{"compound": "CaZnSi", "space_group": "P63/mmc", "system": "neutral Zn vacancy, 54-atom cell", "method": "r2SCAN+D3(BJ)", "electronic density of states near the Fermi level (within about 0.4 eV) [states/eV per atom]": 0.160}